Calculated properties

Crystal	Symmetry	System	Method	Remark	Result
ZrPt6Al	P4/mmm	neutral Pt-on-Zr antisite, 32-atom cell, from the pure elements	PET-MAD-S 1.6 (machine-learned potential)	-	formation energy 4.6 eV
W5As4(110) surface	#87	13.6-Å-thick slab	hybrid DFT (HSE06)	-	calculated energy gap 0.0 eV
WMoGe2Si2	Amm2	(010) surface, 9.2 Å film	HISS	doubtful: it includes the strain energy of another functional's geometry	surface energy σ 2.4 J/m2
Mo3WCr9	#160	-	PET-OMat-S (machine-learned potential)	-	bulk modulus K 231 GPa